Formula & Symmetry & Functional & Average volume per atom [Å3/atom] \\
\hline
tetragonal CuNiTe & P4/nmm, #129 & MACE-MPA-0 (machine-learned potential) & 16.2 \\